Crystal & Symmetry & Method & Density of states at the Fermi level [per eV per atom] \\
\hline
Tl8HgS4 & R-3m, no. 166 & r2SCAN+rVV10 & 0.005 \\
Sr2Pt4ZnSn3 & P-4m2 & r²SCAN & 0.48 \\
high-temperature LaIr2Si2 & - & r²SCAN & 0.54 \\
Ni5Pt2Zn2 & P-1, no. 2 & r²SCAN & 0.76 \\